ordered Ti2Ga2.5Al0.5 in P4/m / r²SCAN / shortest Ga–Ga distance 2.62 Å / nearest-neighbour Ti–Ga distance 2.63 Å / nearest-neighbour Ga–Al distance 2.70 Å
Ba3FeSb2O9 in C2/m / r²SCAN+U / DOS at the Fermi level (SOC included) 0.08 per eV per atom
CdIn2Cl4 in Pbam / r²SCAN+rVV10 / calculated electronic band gap 1.78 eV
C10H8N4 in P-1 / r²SCAN+rVV10 / nearest-neighbour C–H distance 1.08 Å / shortest N–N distance 1.25 Å / nearest-neighbour C–N distance 1.34 Å / shortest C–C distance 1.38 Å
Rb2NaCrI6 in C2/m / r²SCAN+U+rVV10 / density-of-states mass of conduction electrons 6.6 m_0 / effective density of states in the conduction band at 300 K 4.3e+20 cm⁻³ / energy separation to the next conduction band of the same spin 0.00 eV / valence-band hole effective mass 1.3 m_0 / hole DOS effective mass 2.5 m_0 / effective density of states for holes at T = 300 K 9.6e+19 cm⁻³
Sr3CuZn2 in Pnma / r²SCAN / nearest-neighbour Cu–Zn distance 2.55 Å / nearest-neighbour Sr–Cu distance 3.19 Å
KLiPaTe3 in Cmcm / r²SCAN+rVV10 / calculated electronic band gap 0.85 eV
Ba2SrS3 in Immm / r²SCAN+rVV10 shifted to the HSE06 gap / long-wavelength index of refraction 2.09 / high-frequency dielectric constant 4.38 / 589 nm refractive index 2.18 / static electronic birefringence 0.002 / optical birefringence at 589 nm 0.003 / Vd 16